Within r2SCAN, a (001) slab of Na3MoN3 [C2/m] is found to have a surface energy of 0.60 J m-2.
Within r2SCAN+rVV10, a (01-15) slab of CsRb2TlAt4 [R-3m] is found to have a surface energy of 0.17 J m-2.
Within r2SCAN+rVV10, a (110) slab of TlInSe2 [I4/mcm] is found to have a surface energy of 0.31 J m-2.
The (210) surface of NbSn [P213] was studied in r2SCAN (remark: perhaps lowered by a distortion), where its surface energy equals 1.48 J m-2.
A (010) slab of Fr2PtSb2 [Cmcm] was studied in r2SCAN, where its surface energy equals 0.15 J m-2.
A (201) slab of Tl2Sb2SeS3 [P-1] was studied in r2SCAN+rVV10, where its surface energy equals 0.27 J m-2.
A (102) slab of LiCd2AlTe4 [I-4] was studied in r2SCAN, where its surface energy equals 0.33 J m-2.
Within r2SCAN, a (110) slab of Ca4Y4Mn2Fe3Zr3O24 [Cc] is found to have a surface energy of 1.34 J m-2.
A (31-1) slab of Mg3MoN4 [C2/m] was studied in r2SCAN, where its surface energy equals 0.64 J m-2.
Within r2SCAN, the (103) surface of Mn2CuGa [P4/mmm] is found to have a surface energy of 1.43 J m-2.
The (010) surface of Ti4GaB6 [Cmmm] was studied in r2SCAN, where its surface energy equals 1.68 J m-2.
A (211) slab of Nb3Zn [Pm-3n] was studied in r2SCAN, where its surface energy equals 2.05 J m-2.
A (10-17) slab of Hf2Mn3Al [R-3m] was studied in r2SCAN, where its surface energy equals 2.14 J m-2.
Within r2SCAN, a (100) slab of KFeO2 [Fdd2] is found to have a surface energy of 0.68 J m-2.
A (110) slab of Zr2TiO6 [P-1] was studied in r2SCAN, where its surface energy equals 0.87 J m-2.
Within r2SCAN, a (10-11) slab of MnGe [P6_3/mmc] is found to have a surface energy of 1.28 J m-2.